Computed values

Within r2SCAN+rVV10, a Cl atom (in Cl3Si; bonded to Si; Cl-Si 2.03 Å; one of 4 alike) of the adsorbed product of the step Si2Cl6 → SiCl3* + SiCl3* (SiCl3 = trichlorosilyl) on clean InP(110) slab (surface coverage 0.68 nm⁻²) (remark: the product may have lower forms) is found to have a z coordinate relative to the highest non-hydrogen atom of the slab without adsorbate of 3.2 Å.